HSE06-D3(BJ)//r2SCAN+rVV10 gives the reaction O-H* + B(OEt)3 → O-B(OEt)2* + EtOH (first ligand exchange) on hydroxylated α-Al<sub>2</sub>O<sub>3</sub> (0001) with a bridging OH density of 15.3 nm⁻² (calculated in a cell of 1.37 square nanometers) a position of the reacted slab's lowest empty electronic state relative to E<sub>vac</sub> after release of any product gas of -0.56 eV.
HSE06-D3(BJ)//r2SCAN+rVV10 gives the reaction Mg-O-H* + Ti(OMe)4 → Mg-O-Ti(OMe)3* + MeOH (next cycle's ligand exchange; following O-H* + MgCp2 → O-Mg(C5H5)* + CpH and then O-Mg(C5H5)* + H2O → O-Mg(OH)* + CpH; the grafted Mg is bonded to two O and one OH of the surface) on α-cristobalite SiO2(101) with 4.9 single silanols per nm² (1.63 nm² cell) (remark: the starting surface has a lower form) a position of the reacted slab's lowest empty electronic state relative to E<sub>vac</sub> after release of any product gas of -1.58 eV.
r2SCAN+rVV10 gives the etch step (*Ge)GeH3 + HF(g) → *GeH + GeH3F(g) (HF breaking the last Ge-Ge back bond) on H/Ge(111) at a coverage of one H on every top-layer Ge atom (computational cell spanning 1.25 nm² in the surface plane) (remark: its k-points omit Γ, so the gap may be too wide) a bottom of the slab's unoccupied states relative to vacuum at the end of the step, with any evolved gas removed of -3.20 eV.
HSE06-D3(BJ)//r2SCAN+rVV10 predicts that the etch step (*Ge)2(*SiH)Ge• + COF2(g) → (*Ge)2(*SiH)GeF + COF(g) (the dangling bond taking F from COF2) on Si0.5Ge0.5(100)-(2×1), with one H on each dimer atom (1.22 nm² cell) (remark: its k-points omit Γ, so the gap may be too wide; one random arrangement of the alloy) has a bottom of the slab's unoccupied states relative to vacuum at the end of the step, with any evolved gas removed of -3.56 eV.
HSE06-D3(BJ)//r2SCAN+rVV10 predicts that the etch step (*C)3Si• + CF4(g) → (*C)3SiF + CF3(g) (the dangling bond taking F from CF4) on 4H-SiC(0001), with one H on each top Si atom (0.98 nm² cell) (remark: on the hexagonally stacked one of this polytype's two terraces) has a bottom of the slab's unoccupied states relative to vacuum at the end of the step, with any evolved gas removed of -3.29 eV.
HSE06-D3(BJ)//r2SCAN+rVV10 predicts that the reaction O-H* + AlMe3 → O-AlMe2* + CH4 (first ligand exchange) on β-Si<sub>3</sub>N<sub>4</sub>(0001) surface with 6.0 OH/nm² and 6.0 NH/nm² (calculated in a cell of 1.50 square nanometers) (remark: one edge is a state of the slab's back) has a position of the reacted slab's lowest empty electronic state relative to E<sub>vac</sub> after release of any product gas of -1.79 eV.